a single gas-phase pair of neutral Mn and Cd atoms (ΔE = E_pair − ΣE_atom, lowest electronic state identified) was studied in scalar-relativistic PBE0 (remark: not checked against measurements), where its interaction energy ΔE_int at 2.2 Å equals 1.713 eV, its interaction energy ΔE_int at 2.4 Å equals 0.798 eV, its interaction energy ΔE_int at 2.6 Å equals 0.320 eV, its interaction energy ΔE_int at 2.8 Å equals 0.078 eV and its interaction energy ΔE_int at 3 Å equals -0.037 eV.
Within scalar-relativistic r2SCAN, an isolated pair of neutral P and Tc atoms (lowest electronic state found, relative to the separate atoms) (remark: not checked against measurements; r2SCAN's free Tc atom has a configuration that isn't the lowest in CCSD(T)) is found to have an interaction energy ΔE_int at 0.9 Å of 166.9 eV, an interaction energy ΔE_int at 1 Å of 103.1 eV, an interaction energy ΔE_int at 1.1 Å of 63.26 eV, an interaction energy ΔE_int at 1.2 Å of 39.00 eV, an interaction energy ΔE_int at 1.3 Å of 23.50 eV and an interaction energy ΔE_int at 1.4 Å of 13.22 eV.
a single gas-phase pair of neutral S and Cd atoms (ΔE = E_pair − ΣE_atom, lowest electronic state identified) was studied in scalar-relativistic Hartree-Fock (remark: not checked against measurements), where its interaction energy ΔE_int at 2 Å equals 1.181 eV and its interaction energy ΔE_int at 2.2 Å equals -0.124 eV.
a single gas-phase pair of neutral O and Bi atoms (ΔE = E_pair − ΣE_atom, lowest electronic state identified) was studied in scalar-relativistic ωB97M-V (remark: not checked against measurements), where its interaction energy ΔE_int at 0.5 Å equals 1065.9 eV, its interaction energy ΔE_int at 0.6 Å equals 598.2 eV, its interaction energy ΔE_int at 0.7 Å equals 350.9 eV and its interaction energy ΔE_int at 0.8 Å equals 213.5 eV.
a single gas-phase pair of neutral Cl and Mn atoms (ΔE = E_pair − ΣE_atom, lowest electronic state identified) was studied in scalar-relativistic MP2 (remark: not checked against measurements), where its interaction energy ΔE_int at 1.1 Å equals 41.21 eV, its interaction energy ΔE_int at 1.2 Å equals 26.50 eV, its interaction energy ΔE_int at 1.3 Å equals 16.18 eV, its interaction energy ΔE_int at 1.4 Å equals 9.234 eV, its interaction energy ΔE_int at 1.8 Å equals -1.581 eV and its interaction energy ΔE_int at 2 Å equals -3.264 eV.
Within scalar-relativistic r2SCAN, an isolated pair of neutral He and Sc atoms (lowest electronic state found, relative to the separate atoms) (remark: not checked against measurements) is found to have an interaction energy ΔE_int at 1.2 Å of 7.044 eV, an interaction energy ΔE_int at 1.3 Å of 4.659 eV, an interaction energy ΔE_int at 1.4 Å of 3.095 eV, an interaction energy ΔE_int at 1.5 Å of 2.085 eV, an interaction energy ΔE_int at 1.6 Å of 1.441 eV and an interaction energy ΔE_int at 1.8 Å of 0.775 eV.
a single gas-phase pair of neutral Cr and Mo atoms (ΔE = E_pair − ΣE_atom, lowest electronic state identified) was studied in scalar-relativistic r2SCAN (remark: not checked against measurements), where its interaction energy ΔE_int at 0.6 Å equals 940.2 eV, its interaction energy ΔE_int at 0.7 Å equals 525.7 eV, its interaction energy ΔE_int at 0.8 Å equals 290.6 eV, its interaction energy ΔE_int at 0.9 Å equals 164.4 eV, its interaction energy ΔE_int at 1 Å equals 94.46 eV and its interaction energy ΔE_int at 1.1 Å equals 54.03 eV.
Within scalar-relativistic CCSD(T), a single gas-phase pair of neutral Ga and In atoms (ΔE = E_pair − ΣE_atom, lowest electronic state identified) (remark: not checked against measurements) is found to have an interaction energy ΔE_int at 2.4 Å of -0.952 eV.
Within scalar-relativistic Hartree-Fock, a single gas-phase pair of neutral Ti and Mo atoms (ΔE = E_pair − ΣE_atom, lowest electronic state identified) (remark: not checked against measurements) is found to have an interaction energy ΔE_int at 2 Å of 3.298 eV.
an isolated pair of neutral Mg and I atoms (lowest electronic state found, relative to the separate atoms) was studied in scalar-relativistic MP2 (remark: not checked against measurements), where its interaction energy ΔE_int at 1.8 Å equals 3.928 eV, its interaction energy ΔE_int at 2 Å equals 0.136 eV, its interaction energy ΔE_int at 2.2 Å equals -1.628 eV and its interaction energy ΔE_int at 2.4 Å equals -2.303 eV.
Within scalar-relativistic Hartree-Fock, a single gas-phase pair of neutral Ca and Tl atoms (ΔE = E_pair − ΣE_atom, lowest electronic state identified) (remark: not checked against measurements) is found to have an interaction energy ΔE_int at 0.7 Å of 742.5 eV, an interaction energy ΔE_int at 0.8 Å of 449.7 eV and an interaction energy ΔE_int at 0.9 Å of 284.6 eV.
Within scalar-relativistic PBE0, a single gas-phase pair of neutral N and Ti atoms (ΔE = E_pair − ΣE_atom, lowest electronic state identified) (remark: not checked against measurements) is found to have an interaction energy ΔE_int at 0.8 Å of 61.31 eV, an interaction energy ΔE_int at 0.9 Å of 31.76 eV, an interaction energy ΔE_int at 1 Å of 15.42 eV, an interaction energy ΔE_int at 1.1 Å of 6.086 eV, an interaction energy ΔE_int at 1.2 Å of 0.608 eV and an interaction energy ΔE_int at 1.3 Å of -2.553 eV.
a single gas-phase pair of neutral B and Cu atoms (ΔE = E_pair − ΣE_atom, lowest electronic state identified) was studied in scalar-relativistic LDA (remark: not checked against measurements), where its interaction energy ΔE_int at 0.1 Å equals 10236.1 eV, its interaction energy ΔE_int at 0.125 Å equals 7119.2 eV, its interaction energy ΔE_int at 0.15 Å equals 5169.6 eV, its interaction energy ΔE_int at 0.2 Å equals 2940.7 eV, its interaction energy ΔE_int at 0.25 Å equals 1803.1 eV and its interaction energy ΔE_int at 0.3 Å equals 1179.0 eV.
a single gas-phase pair of neutral C and Co atoms (ΔE = E_pair − ΣE_atom, lowest electronic state identified) was studied in scalar-relativistic MP2 (remark: not checked against measurements), where its interaction energy ΔE_int at 0.8 Å equals 45.98 eV and its interaction energy ΔE_int at 0.9 Å equals 22.66 eV.
a single gas-phase pair of neutral V and Xe atoms (ΔE = E_pair − ΣE_atom, lowest electronic state identified) was studied in scalar-relativistic CCSD(T) (remark: not checked against measurements), where its interaction energy ΔE_int at 0.4 Å equals 3774.3 eV, its interaction energy ΔE_int at 0.45 Å equals 2744.3 eV, its interaction energy ΔE_int at 0.5 Å equals 2011.7 eV, its interaction energy ΔE_int at 0.6 Å equals 1101.9 eV, its interaction energy ΔE_int at 0.7 Å equals 652.8 eV and its interaction energy ΔE_int at 0.8 Å equals 415.1 eV.
Within scalar-relativistic r2SCAN, a single gas-phase pair of neutral Ni and Cs atoms (ΔE = E_pair − ΣE_atom, lowest electronic state identified) (remark: not checked against measurements) is found to have an interaction energy ΔE_int at 0.3 Å of 9306.1 eV, an interaction energy ΔE_int at 0.35 Å of 6250.6 eV, an interaction energy ΔE_int at 0.4 Å of 4389.5 eV, an interaction energy ΔE_int at 0.45 Å of 3106.4 eV, an interaction energy ΔE_int at 0.5 Å of 2214.7 eV and an interaction energy ΔE_int at 0.6 Å of 1207.4 eV.
an isolated pair of neutral P and Co atoms (lowest electronic state found, relative to the separate atoms) was studied in scalar-relativistic CCSD(T) (remark: not checked against measurements), where its interaction energy ΔE_int at 0.2 Å equals 7737.7 eV, its interaction energy ΔE_int at 0.25 Å equals 4904.0 eV, its interaction energy ΔE_int at 0.3 Å equals 3200.2 eV, its interaction energy ΔE_int at 0.35 Å equals 2172.4 eV, its interaction energy ΔE_int at 0.4 Å equals 1514.9 eV and its interaction energy ΔE_int at 0.45 Å equals 1085.2 eV.
a single gas-phase pair of neutral O and W atoms (ΔE = E_pair − ΣE_atom, lowest electronic state identified) was studied in scalar-relativistic LDA (remark: not checked against measurements), where its interaction energy ΔE_int at 0.2 Å equals 9263.7 eV, its interaction energy ΔE_int at 0.25 Å equals 5666.4 eV, its interaction energy ΔE_int at 0.3 Å equals 3673.2 eV, its interaction energy ΔE_int at 0.35 Å equals 2446.8 eV, its interaction energy ΔE_int at 0.4 Å equals 1679.1 eV and its interaction energy ΔE_int at 0.45 Å equals 1187.9 eV.
Within scalar-relativistic PBE0, a single gas-phase pair of neutral C and V atoms (ΔE = E_pair − ΣE_atom, lowest electronic state identified) (remark: not checked against measurements) is found to have an interaction energy ΔE_int at 1.4 Å of -2.810 eV.
a single gas-phase pair of neutral Nb and I atoms (ΔE = E_pair − ΣE_atom, lowest electronic state identified) was studied in scalar-relativistic CCSD(T) (remark: not checked against measurements), where its interaction energy ΔE_int at 0.35 Å equals 8452.7 eV, its interaction energy ΔE_int at 0.4 Å equals 5805.4 eV, its interaction energy ΔE_int at 0.45 Å equals 4173.1 eV, its interaction energy ΔE_int at 0.5 Å equals 3106.8 eV, its interaction energy ΔE_int at 0.6 Å equals 1794.8 eV and its interaction energy ΔE_int at 0.7 Å equals 1044.6 eV.
a single gas-phase pair of neutral N and Bi atoms (ΔE = E_pair − ΣE_atom, lowest electronic state identified) was studied in scalar-relativistic r2SCAN (remark: not checked against measurements; lacks spin-orbit coupling, which matters here), where its interaction energy ΔE_int at 1.4 Å equals 8.115 eV, its interaction energy ΔE_int at 1.5 Å equals 3.047 eV, its interaction energy ΔE_int at 1.6 Å equals 0.036 eV, its interaction energy ΔE_int at 1.8 Å equals -2.392 eV and its interaction energy ΔE_int at 2 Å equals -2.576 eV.
Within scalar-relativistic LDA, a single gas-phase pair of neutral F and Sn atoms (ΔE = E_pair − ΣE_atom, lowest electronic state identified) (remark: not checked against measurements) is found to have an interaction energy ΔE_int at 0.2 Å of 8299.4 eV, an interaction energy ΔE_int at 0.25 Å of 5106.9 eV, an interaction energy ΔE_int at 0.3 Å of 3349.6 eV, an interaction energy ΔE_int at 0.35 Å of 2325.1 eV, an interaction energy ΔE_int at 0.4 Å of 1674.6 eV and an interaction energy ΔE_int at 0.45 Å of 1219.6 eV.
Within scalar-relativistic MP2, a single gas-phase pair of neutral C and Ir atoms (ΔE = E_pair − ΣE_atom, lowest electronic state identified) (remark: not checked against measurements) is found to have an interaction energy ΔE_int at 0.2 Å of 7283.8 eV, an interaction energy ΔE_int at 0.25 Å of 4467.4 eV, an interaction energy ΔE_int at 0.3 Å of 2919.5 eV, an interaction energy ΔE_int at 0.35 Å of 1966.2 eV, an interaction energy ΔE_int at 0.4 Å of 1359.2 eV and an interaction energy ΔE_int at 0.45 Å of 966.2 eV.
a single gas-phase pair of neutral I and Ir atoms (ΔE = E_pair − ΣE_atom, lowest electronic state identified) was studied in scalar-relativistic LDA (remark: not checked against measurements), where its interaction energy ΔE_int at 0.4 Å equals 8684.0 eV, its interaction energy ΔE_int at 0.45 Å equals 6035.3 eV, its interaction energy ΔE_int at 0.5 Å equals 4344.9 eV, its interaction energy ΔE_int at 0.6 Å equals 2417.2 eV, its interaction energy ΔE_int at 0.7 Å equals 1391.3 eV and its interaction energy ΔE_int at 0.8 Å equals 823.5 eV.
a single gas-phase pair of neutral He and Sb atoms (ΔE = E_pair − ΣE_atom, lowest electronic state identified) was studied in scalar-relativistic Hartree-Fock (remark: not checked against measurements), where its interaction energy ΔE_int at 0.1 Å equals 6849.2 eV, its interaction energy ΔE_int at 0.125 Å equals 4731.0 eV, its interaction energy ΔE_int at 0.15 Å equals 3451.5 eV, its interaction energy ΔE_int at 0.2 Å equals 2060.1 eV, its interaction energy ΔE_int at 0.25 Å equals 1334.5 eV and its interaction energy ΔE_int at 0.3 Å equals 894.9 eV.
a single gas-phase pair of neutral Al and In atoms (ΔE = E_pair − ΣE_atom, lowest electronic state identified) was studied in scalar-relativistic ωB97M-V (remark: not checked against measurements), where its interaction energy ΔE_int at 0.5 Å equals 1201.4 eV, its interaction energy ΔE_int at 0.6 Å equals 693.2 eV, its interaction energy ΔE_int at 0.7 Å equals 429.6 eV, its interaction energy ΔE_int at 0.8 Å equals 274.7 eV, its interaction energy ΔE_int at 0.9 Å equals 170.9 eV and its interaction energy ΔE_int at 1 Å equals 107.2 eV.
Within scalar-relativistic CCSD(T), a single gas-phase pair of neutral Pd and Hg atoms (ΔE = E_pair − ΣE_atom, lowest electronic state identified) (remark: not checked against measurements) is found to have an interaction energy ΔE_int at 0.9 Å of 470.4 eV, an interaction energy ΔE_int at 1 Å of 299.2 eV, an interaction energy ΔE_int at 1.1 Å of 194.4 eV, an interaction energy ΔE_int at 1.2 Å of 127.7 eV, an interaction energy ΔE_int at 1.3 Å of 83.78 eV and an interaction energy ΔE_int at 1.4 Å of 54.93 eV.
a single gas-phase pair of neutral Mg and Ba atoms (ΔE = E_pair − ΣE_atom, lowest electronic state identified) was studied in scalar-relativistic r2SCAN (remark: not checked against measurements), where its interaction energy ΔE_int at 1.8 Å equals 9.577 eV, its interaction energy ΔE_int at 2 Å equals 5.223 eV, its interaction energy ΔE_int at 2.2 Å equals 2.892 eV, its interaction energy ΔE_int at 2.4 Å equals 1.593 eV, its interaction energy ΔE_int at 2.6 Å equals 0.877 eV and its interaction energy ΔE_int at 2.8 Å equals 0.520 eV.
a single gas-phase pair of neutral Cu and Pt atoms (ΔE = E_pair − ΣE_atom, lowest electronic state identified) was studied in scalar-relativistic Hartree-Fock (remark: not checked against measurements; lacks spin-orbit coupling, which matters here), where its interaction energy ΔE_int at 1 Å equals 165.5 eV, its interaction energy ΔE_int at 1.1 Å equals 103.9 eV, its interaction energy ΔE_int at 1.2 Å equals 66.03 eV, its interaction energy ΔE_int at 1.3 Å equals 42.52 eV, its interaction energy ΔE_int at 1.4 Å equals 27.44 eV and its interaction energy ΔE_int at 1.5 Å equals 17.37 eV.
Within scalar-relativistic r2SCAN, a single gas-phase pair of neutral Cl and Sb atoms (ΔE = E_pair − ΣE_atom, lowest electronic state identified) (remark: not checked against measurements) is found to have an interaction energy ΔE_int at 0.6 Å of 932.6 eV, an interaction energy ΔE_int at 0.7 Å of 555.7 eV, an interaction energy ΔE_int at 0.8 Å of 340.8 eV, an interaction energy ΔE_int at 0.9 Å of 218.8 eV, an interaction energy ΔE_int at 1 Å of 145.6 eV and an interaction energy ΔE_int at 1.1 Å of 98.55 eV.
Within scalar-relativistic LDA, a single gas-phase pair of neutral Mo and W atoms (ΔE = E_pair − ΣE_atom, lowest electronic state identified) (remark: not checked against measurements) is found to have an interaction energy ΔE_int at 0.8 Å of 611.1 eV, an interaction energy ΔE_int at 0.9 Å of 357.8 eV and an interaction energy ΔE_int at 1 Å of 210.1 eV.
a single gas-phase pair of neutral Al and La atoms (ΔE = E_pair − ΣE_atom, lowest electronic state identified) was studied in scalar-relativistic Hartree-Fock (remark: not checked against measurements), where its interaction energy ΔE_int at 2 Å equals 4.141 eV, its interaction energy ΔE_int at 2.2 Å equals 1.651 eV and its interaction energy ΔE_int at 2.4 Å equals 0.195 eV.